Compound, Symmetry, Functional, Remark, Result
C2N2Se3, Pnma, MS-PBEl, -, m_h* (harmonic average over directions) 1.355 m_e
K2CdSnCl6, No. 146, r2SCAN+D3(BJ), doubtful: it includes the strain energy of another functional's geometry, enthalpy of formation -1.70 eV per atom
BaSrZrTaO6, No. 129, r2SCAN-L, -, mean density of states in a window of roughly ±0.4 eV centred on E_F 0.203 states/eV per atom
SrCaTi4O10, No. 1, GLLB-SC, -, calculated VBM–CBM gap 5.32 eV